{"formula": "HCOOH(ads) → HCOO(ads) + H(ads) on Ru(0001) at a CH2CHCHCH2 precoverage of 2.0 nm⁻²", "case": "supercell area of 1.02 nm²", "xc": "harmonic transition-state theory on r2SCAN+rVV10//rev-vdW-DF2", "remark": "the same calculation in rev-vdW-DF2 missed its lab check on clean surfaces' barriers; any barrier to entering the layer is left out", "log10 of the reaction probability per collision from the gas (300 °C, if the layer doesn't block it)": 0.0}